First-principles data

At the DFT-HSE06 level, substitutional Si on the C site near the interface of SiO2 on the polar faces of 4H-SiC, model 3 (distance 5.8 Å into the 4H-SiC layer from interface 2, 4H-SiC C-face (000-1) / SiO2, site with 4 bonds to Si) (remark: one site in one model) shows a net spin moment (charge state 0) of 0.00 μB, a length of the Si atom's shortest bond, to Si (charge state 0) of 2.139 Å and an intrinsic atomic orbital (IAO) charge of the Si atom (charge state 0) of -0.25 e.